Simulation summary

- In5Sn3 (space group P4/mmm): PBEsol density of states within about 0.4 eV of the Fermi level 0.467 states/eV per atom